First-principles data

We ran PBE0-D3(BJ)//ωB97X-D3(BJ) on the gas-phase ion-pair formation e⁻ + HfI → Hf⁺ + I⁻ + e⁻ (remark: not checked against measurements; an atom's spin-orbit lowering may be too small) and found that its 0 K thermochemical threshold energy is 7.07 eV.

We ran r²SCAN+rVV10 on hydroxylated monoclinic HfO2(001), with 7.6 bridging OH per nm², after replacing 1.9 OH per nm² by Cl (1.05 nm² cell) and found that its number of cleaved back bonds in the supercell is 0.0.

When the reaction HfCp(NMe2)3 → C11H22HfN3* + H* (by C-H scission; HfCp(NMe2)3 = (cyclopentadienyl)tris(dimethylamido)hafnium) at a full inhibitor layer of benzotriazole (bound by benzotriazole → C6H4N3* + ½ H2; 4.7 per nm²), less one molecule per cell, on clean Cu(111) (1.48 nm² supercell, gas pressure 10 Pa) is calculated with transition-state theory on r²SCAN+rVV10 (remark: not checked against measurements; a product has no bond to the surface, and might desorb; the inhibitors move aside, over an unknown barrier; with estimated vibrations), the log10 of the net turnover frequency in s⁻¹ at 150 °C, neglecting competing reactions is -19.0, the log10 of the net turnover frequency in s⁻¹ at 250 °C, neglecting competing reactions is -15.9 and the log10 of the net turnover frequency in s⁻¹ at 350 °C, neglecting competing reactions is -13.7.

We ran r²SCAN on wurtzite AlN with B on 16.7% of the cation sites ((0001) film at +3% biaxial strain, one quasi-random Al40B8N48 cell) (remark: not checked against measurements) and found that its stiffened longitudinal acoustic velocity along c is 10.88 km/s.

We ran r²SCAN on Ga-site-doped GaAs (F-43m) with 3.4×10²⁰ Zn atoms per cm³ (1.56% of that sublattice) (neutral dopants on a regular lattice, r2SCAN cell of the dopant-free crystal) (remark: not checked against measurements) and found that its spin–orbit coupling (SOC) contribution to the depth of EF below the valence band top for the pure host with rigid bands at the same hole density is 0.086 eV.

We ran LDA on wurtzite AlN doped with 16.7% Dy on the cation sites (fully relaxed Al40Dy8N48 supercell, one special quasi-random structure) (remark: the same calculation in r2SCAN+rVV10 missed its lab check) and found that its high-frequency dielectric constant perpendicular to the c axis is 5.12 and its ε∞ (E ∥ c) is 5.27.

We ran HSE on B_{As} in alpha-As2Se3 (4e site, 3-fold Se coordination, ⟨d⟩ = 2.42 Å) and found that its shortest B–Se bond length, q = 0 is 1.94 Å, its off-center displacement of B (charge state 0) is 0.96 Å, its shortest B–Se bond length, q = -2 is 2.00 Å and its off-center displacement of B (charge state -2) is 0.79 Å.

We ran r²SCAN on an ordered alloy with B substituting for 1 of 6 Al atoms in AlN (P63mc) (wurtzite, charge-neutral Al5BN6 supercell, space group P31m, uniaxial tension along [0001], other stress components relaxed) (remark: past the peak, where the crystal may have given way) and found that its true tensile stress at 9.1% strain is 26.6 GPa.

When the Pt(111)/w-Al0.67Sc0.33N(0001)/Pt(111) capacitor in short circuit (film: 16 cation layers, single domain, alloy ordering: zigzag minority-cation chains, electrodes: FCC Pt strained to film, interfaces: abrupt) is calculated with PBEsol on r²SCAN+rVV10 geometries (remark: the same calculation in HSE06 missed its lab check), the electron barrier Φe at the interface with negative bound polarization charge is 1.54 eV, the electron Schottky barrier height with polarization pointing toward the interface is 1.85 eV, the hole Schottky barrier height with polarization pointing away from the interface is 1.28 eV and the p-type Schottky barrier with polarisation pointing towards the interface is 0.97 eV.

We ran RPBE//rev-vdW-DF2 on NH3* + Cl* → NH2* + HCl* on Mo(110) (8.9 Cl/nm² precoverage) (1.12 nm² surface supercell) (remark: the barrier may be too high, as the path starts above the reactants' lowest state; the layer rearranges into a higher form than its reference, and a lower one may exist) and found that its reverse activation energy relative to the separately adsorbed products is 0.84 eV.

When the gas-phase reaction GaH2(NH2) → GaH2 + NH2 is calculated with a collision-limit estimate on CCSD(T)//PBE0-D3(BJ) (remark: not checked against measurements), the upper bound on log10(k∞/s⁻¹) at 200 °C is -25.7, the upper bound on log10(k∞/s⁻¹) at 300 °C is -18.1 and the upper bound on log10(k∞/s⁻¹) at 400 °C is -12.8.

We ran LAK on r²SCAN geometries on an O atom (bonded to 1 In, 1 Ga and 1 Zn at 1.92 to 2.05 Å) in amorphous In-Ga-Zn oxide (In:Ga:Zn = 3:1:2) (defect-free, quenched sample 5) (remark: such values missed their lab check; a learned potential made the glass) and found that its oxygen-17 quadrupolar coupling C_Q is 4.19 MHz.